DFT results

Crystal  Space group  Case  Method  Remark  Result  lab value
monoclinic MoIrGe₂  P2₁, no. 4  -  r²SCAN  -  electronic density of states near the Fermi level (within about 0.2 eV) 0.604 states/eV per atom  -
Ti₂PbC MAX phase  -  ε_biax = +1.5% in the (0001) plane  GGA-PBEsol  -  electronic density of states near the Fermi level (within about 0.2 eV) 0.558 states/eV per atom; strain energy per atom 5.956 meV/atom; mean biaxial stress (tension positive) 4.686 GPa  -
cubic NbC  Fm3̄m, no. 225  fixed HfC cell  GGA-PBE  -  electronic density of states near the Fermi level (within about 0.2 eV) 0.416 states/eV per atom; average vF 7.390 10⁵ m/s  -
tetragonal YScAs₂  P4/mmm, no. 123  -  r²SCAN  -  electronic density of states near the Fermi level (within about 0.2 eV) 0.087 states/eV per atom  -
cubic MoC  Fm-3m  -  PW91  -  electronic density of states near the Fermi level (within about 0.2 eV) 0.654 states/eV per atom; average vF 5.666 10⁵ m/s  -
hexagonal MnTe  P6₃/mmc, no. 194  ε_biax = +2% in the (0001) plane  GGA-PBEsol  doubtful  electronic density of states near the Fermi level (within about 0.2 eV) 0.410 states/eV per atom  -
beta1-NiZn  -  ε_biax = +3% in the (001) plane  WC  -  electronic density of states near the Fermi level (within about 0.2 eV) 0.401 states/eV per atom; average vF 5.895 10⁵ m/s  -
orthorhombic BaSi  Cmcm, no. 63  -  GGA-PBE  -  electronic density of states near the Fermi level (within about 0.2 eV) 0.330 states/eV per atom; average vF 3.293 10⁵ m/s  -
Pt  -  -  GGA-PBE  -  electronic density of states near the Fermi level (within about 0.2 eV) 1.890 states/eV per atom; average vF 4.130 10⁵ m/s; G_VRH 65.29 GPa; E_Hill 180.3 GPa; C11 316.4 GPa; C12 219.4 GPa  shear modulus = 64 GPa (fcc), Young's modulus = 171 GPa (298 K, commercially pure), C11 = 346.7 GPa (cubic, single crystal), C12 = 251 GPa (cubic, single crystal, 298 K)
WC-type MoP  -  -  GGA-PBE  -  electronic density of states near the Fermi level (within about 0.2 eV) 0.407 states/eV per atom; average vF 6.005 10⁵ m/s  -
monoclinic SnCuO₂  Cm, no. 8  -  DFT-LDA  -  electronic density of states near the Fermi level (within about 0.2 eV) 0.313 states/eV per atom  -
hexagonal ordered W₀.₈Mo₀.₂N  P6̄m2, no. 187  +1% strain applied along the [0001] axis  WC  -  electronic density of states near the Fermi level (within about 0.2 eV) 0.536 states/eV per atom  -
tetragonal TiVO₄  I4̄m2, no. 119  under biaxial strain of +2% in the (110) plane, other dimensions fixed  GGA-PBEsol  -  electronic density of states near the Fermi level (within about 0.2 eV) 0.550 states/eV per atom; degree of spin polarisation around EF 92.95 %; largest atomic spin magnetic moment 0.774 Bohr magnetons; strain energy per atom 9.992 meV/atom; mean biaxial stress (tension positive) 7.184 GPa  -
tetragonal TaRu  -  -  GGA-PBE  -  electronic density of states near the Fermi level (within about 0.2 eV) 0.974 states/eV per atom; average vF 5.001 10⁵ m/s  -
tetragonal CuInSn  I4mm, no. 107  pressure: 3 GPa  MS2  doubtful  electronic density of states near the Fermi level (within about 0.2 eV) 0.457 states/eV per atom; average vF 9.687 10⁵ m/s  -
tetragonal Ge₅Sn  I4̄m2, no. 119  -  DFT-LDA  doubtful  electronic density of states near the Fermi level (within about 0.2 eV) 0.053 states/eV per atom  -
hexagonal Zr₃P₂S₃  P6̄2m, no. 189  -  GGA-PBE  -  electronic density of states near the Fermi level (within about 0.2 eV) 0.196 states/eV per atom  -
Cd2CuO3  Immm  -0.5% biaxial strain in the (100) plane  GGA-PBEsol  -  electronic density of states near the Fermi level (within about 0.2 eV) 0.139 states/eV per atom; strain energy per atom 0.753 meV/atom; mean biaxial stress (tension positive) -1.852 GPa  -
CaF2-type NiSi₂  -  ε_biax = +2% in the (111) plane  rSCAN  -  electronic density of states near the Fermi level (within about 0.2 eV) 0.281 states/eV per atom; average vF 6.622 10⁵ m/s; mean biaxial stress (tension positive) 5.647 GPa  -
monoclinic ordered TiSi₀.₅Ge₁.₅  C2, no. 5  -1% strain applied along the [001] axis  SCAN  -  electronic density of states near the Fermi level (within about 0.2 eV) 0.336 states/eV per atom  -
monoclinic WNb₂CN₂  C2, no. 5  -  GGA-PBE  -  electronic density of states near the Fermi level (within about 0.2 eV) 0.119 states/eV per atom  -
tetragonal SnP  -  ε_biax = -2% in the (001) plane  GGA-PBE  -  electronic density of states near the Fermi level (within about 0.2 eV) 0.242 states/eV per atom; average vF 13.54 10⁵ m/s; strain energy per atom 10.99 meV/atom; mean biaxial stress (tension positive) -4.053 GPa  -
cubic ordered Hf₀.₅Ti₀.₅W₂  F4̄3m, no. 216  +3% shear, axes [001] and [110]  r²SCAN  -  electronic density of states near the Fermi level (within about 0.2 eV) 0.382 states/eV per atom; strain energy per atom 5.278 meV/atom; τ 3.238 GPa  -
orthorhombic TiTaSiGe  Pmmm, no. 47  -2% strain applied along the [100] axis  AM05  -  electronic density of states near the Fermi level (within about 0.2 eV) 0.474 states/eV per atom  -
monoclinic ordered Sn₀.₁₂₅Si₀.₃₇₅Ge₀.₅  Cm, no. 8  ε_biax = -0.75% in the (100) plane  GFN1-xTB (tight binding)  -  electronic density of states near the Fermi level (within about 0.2 eV) 0.073 states/eV per atom  -
Al2Au  I4/mcm  +2.25% biaxial strain in the (110) plane  GGA-PBEsol  -  electronic density of states near the Fermi level (within about 0.2 eV) 0.361 states/eV per atom; strain energy per atom 5.307 meV/atom; mean biaxial stress (tension positive) 1.986 GPa  -
monoclinic Ru₂Pt  C2/m, no. 12  +6.75% shear, axes [001] and [010]  r²SCAN  -  electronic density of states near the Fermi level (within about 0.2 eV) 0.909 states/eV per atom; strain energy per atom 27.27 meV/atom; τ 9.130 GPa  -
rhombohedral CoNi  R3̄m, no. 166  -  DFT-LDA  -  electronic density of states near the Fermi level (within about 0.2 eV) 1.094 states/eV per atom; average vF 3.378 10⁵ m/s; degree of spin polarisation around EF -69.27 %; largest atomic spin magnetic moment 1.587 Bohr magnetons  CoNi (Fm-3m): ordered moment = 1.8 μB (for Co, neutron diffraction)
LiBi  P4/mmm  +1.6% uniaxial strain along [100]  LDA (VWN)+SOC  -  electronic density of states near the Fermi level (within about 0.2 eV) 0.328 states/eV per atom; average vF 11.29 10⁵ m/s  -
NiCu2Zn  P4/mmm  -  GGA-PBE  -  electronic density of states near the Fermi level (within about 0.2 eV) 0.295 states/eV per atom; average vF 6.125 10⁵ m/s  -
trigonal HfCrN₂  P3m1, no. 156  -  GGA-PBEsol  not the ground state  electronic density of states near the Fermi level (within about 0.2 eV) 0.587 states/eV per atom; average vF 3.469 10⁵ m/s; degree of spin polarisation around EF -15.10 %; largest atomic spin magnetic moment 1.950 Bohr magnetons  -
monoclinic SnGe₆Pb  Pm, no. 6  ε_biax = +2% in the (100) plane  GGA-PBEsol  -  electronic density of states near the Fermi level (within about 0.2 eV) 0.125 states/eV per atom  -